Simulation summary

Within ωB97M-V/SMD//B3LYP-D4 with no outer waters, aqueous [Y(C4H4O6)(H2O)5]⁺ (dodecahedral, singlet, ligand bound by 1 alcohol OH and 2 carboxyl O, protonated at alcohol O and coordinated alcohol O; ligand, in any protonation state: L-tartrate) is found to have a WBI_min(Y–O_carboxyl) of 0.40, a max WBI(Y–O_carboxyl) of 0.42, a Wiberg bond order from Y to the ligand's alcohol OH of 0.27, a minimum Y–water Wiberg bond order of 0.29 and a largest Y–water Wiberg bond order of 0.32.

aqueous [Y(C6H5O7)(H2O)5] (dodecahedral, singlet, ligand bound by 1 alcohol OH and 2 carboxyl O, protonated at coordinated alcohol O; ligand, in any protonation state: citrate) was studied in ωB97M-V/SMD//B3LYP-D4 with no outer waters, where its WBI_min(Y–O_carboxyl) equals 0.40, its max WBI(Y–O_carboxyl) equals 0.43, its Wiberg bond order from Y to the ligand's alcohol OH equals 0.30, its minimum Y–water Wiberg bond order equals 0.28 and its largest Y–water Wiberg bond order equals 0.31.